First-principles data

Crystal	Symmetry	Theory	Result
CsReO2Cl4	P21/c	r2SCAN	VB1–VB2 splitting 0.00 eV
C14H17N3O2	P-1, triclinic	r2SCAN+rVV10	N 2p electron count per atom (filled states) 3.8; band center ε_2p − E_VBM of occupied N states -4.24 eV
calcium copper gallium germanide CaCu2GaGe	Imm2, orthorhombic	r2SCAN	Cu 3d electron count per atom (filled states) 9.8; mean energy of the filled copper 3d states measured from the Fermi level -3.12 eV; Ga 4s electron count per atom (filled states) 1.3; mean energy of the filled gallium 4s states measured from the Fermi level -6.48 eV; Ga 4p electron count per atom (filled states) 2.6; mean energy of the filled gallium 4p states measured from the Fermi level -3.25 eV
Cu2FeSnSe4	I-42m	r2SCAN	magnetization M 0.00 μB/atom
AgNb4O9(AsO4)	Cmcm, orthorhombic	r2SCAN	r2SCAN gap without SOC 2.79 eV
strontium palladium germanide Sr3Pd4Ge4	I-43m, cubic	r2SCAN	Re ε_r at 633 nm wavelength -1.6; ε_2 at 633 nm 16
Tl3LaCe2Se6	C2/m	r2SCAN+rVV10	V/N 31.2 A^3/atom
intermetallic PaSc2Co2	Immm, orthorhombic	r2SCAN	magnitude of C_Q(Co) 46.7 MHz; Co NQR frequency ν_NQR (highest line) 9.00 MHz
Nd3WO6(BO3)	P63, hexagonal	r2SCAN	average QTAIM atomic volume of Nd 16.1 Å³; average QTAIM atomic volume of W 9.0 Å³; average QTAIM atomic volume of B 1.4 Å³; average QTAIM atomic volume of O 13.7 Å³
Ag6Se2S	C2/c	r2SCAN	m* of holes at 2° from the a-axis 0.21 mₑ; b-axis hole mass m_h,b 0.68 mₑ; effective mass of holes at 2° to the ab-plane normal 0.98 mₑ
Ba3Mn2Ge4O14	C2, monoclinic	r2SCAN+U	Ge 4p electron count per atom (filled states) 1.0; band center ε_4p − E_VBM of occupied Ge states -5.08 eV; O 2p electron count per atom (filled states) 5.1; band center ε_2p − E_VBM of occupied O states -3.27 eV
strontium nickel silicide SrNiSi3	I4mm, tetragonal	r2SCAN	C11 164 GPa; C12 58.4 GPa; C13 63.3 GPa; C33 176 GPa; C44 76.0 GPa; C66 59.4 GPa
magnesium chromium oxide Mg2Cr2O7	C2/m, monoclinic	r2SCAN+U	average electron effective mass 2.50 mₑ
La3Zn3Si2	Cmcm	r2SCAN	Re ε_r at 633 nm wavelength 2.8; ε_2 at 633 nm 18
C12H24CuN10O8	P-1, triclinic	r2SCAN+rVV10	C11 21.7 GPa; C12 10.9 GPa; C13 14.0 GPa; C22 57.9 GPa; C23 47.8 GPa; C33 70.7 GPa
Nb2Pd4Au3	C2/m	r2SCAN	V/N 16.1 A^3/atom
barium silver tin antimonide Ba2Ag3SnSb4	P-4m2, tetragonal	r2SCAN+rVV10	density of states at the Fermi level 0.20 per eV per atom
C12H12N4NiO4	Fddd, orthorhombic	r2SCAN+rVV10 shifted to the HSE06 gap	absorption threshold for vertical transitions at α = 1 μm⁻¹ 3.92 eV; computed blueshift of the absorption onset from the bandgap 0.26 eV; absorption threshold for vertical transitions at α = 10 μm⁻¹ 4.94 eV; optical absorption coefficient for vertical transitions at a wavelength of 589 nm 0.00 per μm; η_max of an ideal 0.5 μm thick solar cell (direct transitions only) 0.2 %
silver aluminum fluoride Ag2AlF6	P21/c, monoclinic	r2SCAN	magnetization M 0.11 μB/atom
Rb2Sr(TeO3)2	R-3m, rhombohedral	r2SCAN	V/N 20.6 A^3/atom
intermetallic ZrVIr	Amm2, orthorhombic	r2SCAN	distance between the nearest vanadium and iridium atoms 2.54 Å; minimum V–V interatomic distance 2.59 Å; distance between the nearest zirconium and iridium atoms 2.92 Å; distance between the nearest zirconium and vanadium atoms 2.98 Å
Sc3TeSe	P21/m	HSE06	max abs(m) in Sc atomic spheres 0.36 μB
intermetallic Ba3AgTl2	Cmmm, orthorhombic	r2SCAN	ω_p 3.60 eV; Fermi velocity v_F (rms) 6.06 ×10⁵ m/s; ρ_0 × λ 23.9 ×10⁻¹⁶ Ω m²; smallest principal plasma frequency 2.79 eV; largest principal value of ω_p 4.14 eV; ρ_0λ along the best axis 17.3 ×10⁻¹⁶ Ω m²
Zr8C3N4	C2/m, monoclinic	r2SCAN	small-sphere absorption in water over the 400–700 nm range 23 μm²/μm³; small-sphere absorption in water over the 700–1350 nm range 6.5 μm²/μm³